Computed values

| Formula | System | Theory | Remark | Result |
|---|---|---|---|---|
| CH₃O* → CH₃* + O* on Mo(110) | - | harmonic transition-state theory on r2SCAN+rVV10//rev-vdW-DF2 | the same calculation in rev-vdW-DF2 missed its lab check on barriers; a stray imaginary mode, so a lower structure may lie near | log10(k1/s⁻¹), forward step, T = 200 °C 0.6; log10(k1/s⁻¹), forward step, T = 300 °C 3.0; log10(k1/s⁻¹), forward step, T = 400 °C 4.7; log10 of the site-normalized backward rate constant in s⁻¹ at unit coverages, 300 °C -12.2 |
| the reaction Mo((CH3)3CN)2(N(CH3)2)(NH)* → Mo((CH3)3CN)2(N(CH3)2)N* + H* on Mo/N-terminated β-Mo2N(001) | - | harmonic transition-state theory on RPBE//rev-vdW-DF2 | the program warned about an electronic state | log10(k1/s⁻¹), forward step, T = 200 °C 1.2; log10(k1/s⁻¹), forward step, T = 300 °C 3.3; log10(k1/s⁻¹), forward step, T = 400 °C 4.8; log10 of the site-normalized backward rate constant in s⁻¹ at unit coverages, 300 °C 3.0 |
| reaction RuOF₄* + B* → RuOF₃* + BF* on the Ru(0001) surface | - | harmonic transition-state theory on optB88-vdW//rev-vdW-DF2 | the same calculation in rev-vdW-DF2 missed its lab check on barriers; a lower path, on which other bonds change too, may exist | log10 of the forward rate coefficient in s⁻¹ per surface site at 200 °C, for unit coverages of the reactants 2.7; log10 of the forward rate coefficient in s⁻¹ per surface site at 300 °C, for unit coverages of the reactants 4.6; log10 of the forward rate coefficient in s⁻¹ per surface site at 400 °C, for unit coverages of the reactants 5.9; log10 of the site-normalized backward rate constant in s⁻¹ at unit coverages, 300 °C -11.8 |
| reaction Cu(dmap)2* → Cu(CH3N(CH3)CH2CH(CH2)O)(dmap)* + H* on Al-terminated θ-CuAl2(001) | dmap: 1-dimethylamino-2-propoxide | harmonic transition-state theory on r2SCAN+rVV10//rev-vdW-DF2 | the same calculation in rev-vdW-DF2 missed its lab check on barriers | log10(k1/s⁻¹), forward step, T = 200 °C -1.4; log10(k1/s⁻¹), forward step, T = 300 °C 1.0; log10(k1/s⁻¹), forward step, T = 400 °C 2.8; log10 of the probability of reaction per surface impingement from the gas at 300 °C 0.0 |
| decomposition of *RhCl(CO)₂ to *RhCl(CO) and *CO on NH-modified Rh(111) (NH coverage 4.0 nm⁻²) | 1.01 nm² cell | harmonic transition-state theory on rev-vdW-DF2 | this method missed its lab check on clean surfaces' barriers; the barrier may be too high, as the path starts above the reactants' lowest state; the layer rearranges into a higher form than its reference, and a lower one may exist; the saddle is mainly another motion than the bond's breaking; may be too fast, as any rise to the separated fragments isn't counted | log10(k1/s⁻¹), forward step, T = 200 °C 8.6; log10(k1/s⁻¹), forward step, T = 300 °C 9.4; log10(k1/s⁻¹), forward step, T = 400 °C 9.9; log10 of the probability of reaction per impinging gas molecule at 300 °C, provided the layer does not block it 0.0 |
| decomposition of adsorbed AlH₂(CH₂CHCH₂) to adsorbed AlH₂ and adsorbed CH₂CHCH₂ on Al/Ir-terminated IrAl(110) | - | harmonic transition-state theory on RPBE//rev-vdW-DF2 | a bond is so stretched that an adsorbate may be little more than its pieces; the barrier may be far too high, as the path may not begin at the reactant's lowest pose; an earlier saddle may be higher | log10(k1/s⁻¹), forward step, T = 200 °C -7.6; log10(k1/s⁻¹), forward step, T = 300 °C -4.3; log10(k1/s⁻¹), forward step, T = 400 °C -2.1; log10 of the site-normalized backward rate constant in s⁻¹ at unit coverages, 300 °C -3.6 |
| the reaction H2* → 2 H* on Al-terminated Al3Ti(110) | - | harmonic transition-state theory on rev-vdW-DF2 | this method missed its lab check on barriers; DFT didn't follow the whole path | log10(k1/s⁻¹), forward step, T = 200 °C 5.3; log10(k1/s⁻¹), forward step, T = 300 °C 6.2; log10(k1/s⁻¹), forward step, T = 400 °C 6.7; log10 of the site-normalized backward rate constant in s⁻¹ at unit coverages, 300 °C 7.6; log10 of the probability of reaction per surface impingement from the gas at 300 °C -5.0 |
| SiBr₂Cl_ad → SiBrCl_ad + Br_ad on TiSi₂(021) (C49 phase, Si termination, axes b > c > a) | - | harmonic transition-state theory on rev-vdW-DF2 | this method missed its lab check on barriers | log10(k1/s⁻¹), forward step, T = 200 °C 8.7; log10(k1/s⁻¹), forward step, T = 300 °C 9.4; log10(k1/s⁻¹), forward step, T = 400 °C 10.0; log10 of the site-normalized backward rate constant in s⁻¹ at unit coverages, 300 °C 2.9 |
| the reaction CH3C(N)NC(CH2)CH2O* + O* → CH3C(N)NC(CH2)CHO* + OH* on Cu(111) | - | harmonic transition-state theory on rev-vdW-DF2 | this method missed its lab check on barriers | log10 of the forward rate coefficient in s⁻¹ per surface site at 200 °C, for unit coverages of the reactants 2.9; log10 of the forward rate coefficient in s⁻¹ per surface site at 300 °C, for unit coverages of the reactants 4.7; log10 of the forward rate coefficient in s⁻¹ per surface site at 400 °C, for unit coverages of the reactants 6.0; log10 of the site-normalized backward rate constant in s⁻¹ at unit coverages, 300 °C 2.3 |
| the reaction SiBr3Cl* → SiBr2Cl* + Br* on Si-terminated Mo3Si(110) | - | harmonic transition-state theory on optB88-vdW//rev-vdW-DF2 | the same calculation in rev-vdW-DF2 missed its lab check on barriers; DFT didn't follow the whole path | log10(k1/s⁻¹), forward step, T = 200 °C 11.5; log10(k1/s⁻¹), forward step, T = 300 °C 11.7; log10(k1/s⁻¹), forward step, T = 400 °C 11.8; log10 of the site-normalized backward rate constant in s⁻¹ at unit coverages, 300 °C -2.2; log10 of the probability of reaction per surface impingement from the gas at 300 °C -0.1 |
| CH₃NHCH₂* → CH₃NHCH* + H* on Ir(111) | - | harmonic transition-state theory on RPBE//rev-vdW-DF2 | - | log10(k1/s⁻¹), forward step, T = 200 °C 8.3; log10(k1/s⁻¹), forward step, T = 300 °C 9.1; log10(k1/s⁻¹), forward step, T = 400 °C 9.7; log10 of the site-normalized backward rate constant in s⁻¹ at unit coverages, 300 °C 7.2 |
| the reaction Ti(NH3)Cp2* → Ti(NH3)(Cp)* + (Cp)* on N/Ti-terminated TiN(100) | - | harmonic transition-state theory on RPBE//rev-vdW-DF2 | DFT didn't follow the whole path | log10(k1/s⁻¹), forward step, T = 200 °C 10.7; log10(k1/s⁻¹), forward step, T = 300 °C 11.2; log10(k1/s⁻¹), forward step, T = 400 °C 11.5; log10 of the site-normalized backward rate constant in s⁻¹ at unit coverages, 300 °C 8.7 |